HgCrF5 [C2/c] was studied in r2SCAN+U, where its field gradient Vzz (Hg) equals -19.1 ×10²¹ V/m², its field gradient's asymmetry (Hg) equals 0.47, its quadrupole coupling size (Hg) equals 178 MHz and its highest NQR line (Hg) equals 92.5 MHz.

SrRhIrP2 [I-4m2] was studied in DFT-r2SCAN, where its field gradient Vzz (Ir) equals 1.68 ×10²¹ V/m², its field gradient's asymmetry (Ir) equals 0.00, its quadrupole coupling size (Ir) equals 33.1 MHz and its highest NQR line (Ir) equals 16.6 MHz.

SmAuAl [Pnma] was studied in DFT-r2SCAN, where its field gradient Vzz (Au) equals 9.25 ×10²¹ V/m², its field gradient's asymmetry (Au) equals 0.91, its quadrupole coupling size (Au) equals 122 MHz and its highest NQR line (Au) equals 69.2 MHz.

Y₂IrAuAl₄ [Amm2] was studied in DFT-r2SCAN, where its field gradient Vzz (Ir) equals 9.98 ×10²¹ V/m², its field gradient's asymmetry (Ir) equals 0.02, its quadrupole coupling size (Ir) equals 197 MHz, its highest NQR line (Ir) equals 98.4 MHz, its field gradient Vzz (Au) equals 16.6 ×10²¹ V/m² and its field gradient's asymmetry (Au) equals 0.25.

NiPtAu [I4mm] was studied in DFT-r2SCAN, where its field gradient Vzz (Pt) equals 3.26 ×10²¹ V/m² and its field gradient's asymmetry (Pt) equals 0.00.

Within DFT-r2SCAN, CrMnRuSi [I-4m2] is found to have a field gradient Vzz (Si) of -0.22 ×10²¹ V/m² and a field gradient's asymmetry (Si) of 0.00.

Within r2SCAN+U, Rb₂NaNiF₆ [I4/mmm] is found to have a field gradient Vzz (Rb) of 1.56 ×10²¹ V/m², a quadrupole coupling size (Rb) of 5.04 MHz, a highest NQR line (Rb) of 2.52 MHz and a field gradient Vzz (Na) of -0.89 ×10²¹ V/m².

Within DFT-r2SCAN, CaAuIn₄ [Cmcm] is found to have a field gradient Vzz (Au) of 3.50 ×10²¹ V/m² and a field gradient's asymmetry (Au) of 0.36.

CsCeAuS3 [P21/m] was studied in r2SCAN+rVV10, where its field gradient Vzz (Au) equals -27.3 ×10²¹ V/m² and its field gradient's asymmetry (Au) equals 0.32.

Cs6Au2HCl3 [C2/m] was studied in r2SCAN+rVV10, where its field gradient Vzz (Au) equals -0.29 ×10²¹ V/m², its field gradient's asymmetry (Au) equals 0.45, its quadrupole coupling size (Au) equals 3.89 MHz and its highest NQR line (Au) equals 2.01 MHz.

Within r2SCAN+rVV10, HgCd₂Se₂S [Cmc2₁] is found to have a field gradient Vzz (Hg) of -3.12 ×10²¹ V/m², a field gradient's asymmetry (Hg) of 0.94, a quadrupole coupling size (Hg) of 29.2 MHz and a highest NQR line (Hg) of 16.6 MHz.

RbHg₂TcBr₈ [P1̄] was studied in r2SCAN+rVV10, where its field gradient Vzz (Hg) equals -19.3 ×10²¹ V/m² and its field gradient's asymmetry (Hg) equals 0.82.

SrIr₃Al₂ [P6/mmm] was studied in DFT-r2SCAN, where its field gradient Vzz (Ir) equals -19.9 ×10²¹ V/m² and its field gradient's asymmetry (Ir) equals 0.44.

Within DFT-r2SCAN, La4GaN2 [Cmcm] is found to have a field gradient Vzz (Ga) of 5.15 ×10²¹ V/m², a field gradient's asymmetry (Ga) of 0.60, a quadrupole coupling size (Ga) of 21.3 MHz, a highest NQR line (Ga) of 11.3 MHz, a field gradient Vzz (N) of 0.35 ×10²¹ V/m² and a field gradient's asymmetry (N) of 0.77.

Ni2PtGe [P4/mmm] was studied in DFT-r2SCAN, where its field gradient Vzz (Ge) equals 0.04 ×10²¹ V/m², its field gradient's asymmetry (Ge) equals 0.00, its quadrupole coupling size (Ge) equals 0.205 MHz and its highest NQR line (Ge) equals 0.034 MHz.

Within DFT-r2SCAN, La₂Au [C2/m] is found to have a field gradient Vzz (Au) of 22.1 ×10²¹ V/m², a field gradient's asymmetry (Au) of 0.43, a quadrupole coupling size (Au) of 292 MHz and a highest NQR line (Au) of 150 MHz.

Within DFT-r2SCAN, AgAu₄Zn₈ [Pmm2] is found to have a field gradient Vzz (Ag) of 2.92 ×10²¹ V/m².

Within DFT-r2SCAN, Ti4Au2CN [P-3m1] is found to have a field gradient Vzz (Au) of -36.7 ×10²¹ V/m², a field gradient's asymmetry (Au) of 0.00, a quadrupole coupling size (Au) of 486 MHz and a highest NQR line (Au) of 243 MHz.

Within DFT-r2SCAN, Mo₂IrPt [Pmmm] is found to have a field gradient Vzz (Mo) of -0.55 ×10²¹ V/m², a field gradient's asymmetry (Mo) of 0.01, a quadrupole coupling size (Mo) of 0.290 MHz, a highest NQR line (Mo) of 0.087 MHz, a field gradient Vzz (Ir) of 7.84 ×10²¹ V/m² and a field gradient's asymmetry (Ir) of 0.57.

BaPtGe [Pnma] was studied in DFT-r2SCAN, where its field gradient Vzz (Pt) equals 31.8 ×10²¹ V/m² and its field gradient's asymmetry (Pt) equals 0.55.

Ca₁₃Ir₂ [P1̄] was studied in DFT-r2SCAN, where its field gradient Vzz (Ir) equals 1.68 ×10²¹ V/m², its field gradient's asymmetry (Ir) equals 0.80, its quadrupole coupling size (Ir) equals 33.2 MHz and its highest NQR line (Ir) equals 18.3 MHz.

K4NaAuP2 [P63/mmc] was studied in r2SCAN+rVV10, where its field gradient Vzz (Au) equals -60.9 ×10²¹ V/m² and its field gradient's asymmetry (Au) equals 0.00.

Pt₂AuZn₅ [I4/mmm] was studied in DFT-r2SCAN, where its field gradient Vzz (Pt) equals -3.29 ×10²¹ V/m², its field gradient's asymmetry (Pt) equals 0.00, its field gradient Vzz (Au) equals -10.5 ×10²¹ V/m², its field gradient's asymmetry (Au) equals 0.00, its quadrupole coupling size (Au) equals 139 MHz and its highest NQR line (Au) equals 69.4 MHz.

Within DFT-r2SCAN, Ta₂V₃Ir [P6₃/mmc] is found to have a field gradient Vzz (Ir) of -14.5 ×10²¹ V/m² and a field gradient's asymmetry (Ir) of 0.00.